[hybrid DFT (HSE06)] rhombohedral Bi2Te3 (R-3m), F_Te center, site at 0 0 0, multiplicity 3, Wyckoff letter a (remark: further charges may be stable): (+1/−1) level relative to the valence band maximum = 0.76 eV, (+1/−1) level's depth below the conduction band minimum = 0.10 eV
[r2SCAN+rVV10 with HSE06 band edges] ScOCl (Pmmn), Vac_Cl center, under the most favorable growth conditions for the defect (remark: further charges may be stable): formation energy with the Fermi level at midgap = -0.29 eV
[hybrid DFT (HSE06)] B1 SrS, Cl_S center: (+1/0) level relative to the valence band maximum = 3.39 eV, (+1/0) level's depth below the conduction band minimum = 0.05 eV
[hybrid DFT (HSE06)] monoclinic HfO2 (P21/c), Mn on Hf's site: PL band width W(300 K) for electron capture by the -1 state = 0.84 eV
[DFT (r2SCAN)] AgZnPS4 (Pna21), (100) surface, ending in 2 S over Zn, from the bulk band edges: E_vac − E_CBM = 3.6 eV
[hybrid DFT (HSE06)] YAgSe2(100) (P-421m), top layer Se, then YAg, from the bulk band edges: E_vac − E_CBM = 4.5 eV
[hybrid DFT (HSE06)] cavoite (CaV3O7), (201) surface, top layer O (out of VO), then O, CaO2, CaVO2, V (out of VO) and 2 O, from the bulk band edges: E_vac − E_CBM = 2.8 eV
[r2SCAN with HSE06 band edges] chalcopyrite AgInS2 (I-42d), N on S's site: ZPL energy for hole capture by the -1 charge state = 0.75 eV, E_rel (h⁺ capture at q = -1) = 0.16 eV, luminescence band maximum for radiative capture of a hole by the defect with charge -1 = 0.59 eV, spectral width of the emission at T = 300 K (h⁺ capture, initial q = -1) = 0.21 eV
[DFT (r2SCAN)] ScTiCu4Ga2(100) (P4/mmm), top layer ScCu2Ga, then TiCu2Ga: E_vac − EF = 4.0 eV
[hybrid DFT (HSE06)] cubic Sc2O3 (Ia-3), Al on Sc's site next to a vacancy of O: total magnetic moment in charge state +2 = 0 Bohr magnetons, total magnetic moment in charge state +1 = 1 Bohr magnetons, total magnetic moment in charge state 0 = 0 Bohr magnetons, total magnetic moment in charge state -1 = 1 Bohr magnetons
[DFT (r2SCAN)] TiNiIrPt(010) (Pmmm), top layer TiPt, then NiIr and, on the other side, top layer NiIr, then TiPt: surface energy γ̄ (mean of top and bottom surfaces) = 2.83 J m-2, mean tensile surface stress averaged over in-plane directions = 2.5 N/m
[r2SCAN+rVV10] BiAuCl6 (P-1), (1-11) surface, ending in Cl over half a plane of Au and 3 Cl: energy of filled surface states above the top of the valence band = 1.26 eV, mean in-plane tensile surface stress = 0.0 N/m
[r2SCAN+rVV10] PdNF (P-1), (110) surface, ending in PdNF over PdNF: E_vac − EF = 5.3 eV
[r2SCAN with HSE06 band edges] Ca5(BO3)3F (Cm), O_F center (remark: further charges may be stable): (0/−1) level relative to the valence band maximum = 1.79 eV, (0/−1) level's depth below the conduction band minimum = 4.25 eV
[r2SCAN+rVV10] BaCoGa (P21/m): barium site moment = -0.05 Bohr magnetons, cobalt site moment = 1.55 Bohr magnetons
[r2SCAN with HSE06 band edges] GaAl7N8 (Cm), N_Al center, 4b lattice site, (x, y, z) = (0.25, 0.25, 0.5), growth limit where this defect forms most easily (remark: further charges may be stable): defect formation energy at the valence band maximum (q = +2) = 5.76 eV, defect formation energy at the valence band maximum (q = +1) = 6.83 eV, defect formation energy at the valence band maximum (q = 0) = 9.22 eV, defect formation energy at the valence band maximum (q = -1) = 11.98 eV, defect formation energy at the valence band maximum (q = -2) = 15.93 eV, defect formation energy at the valence band maximum (q = -3) = 19.84 eV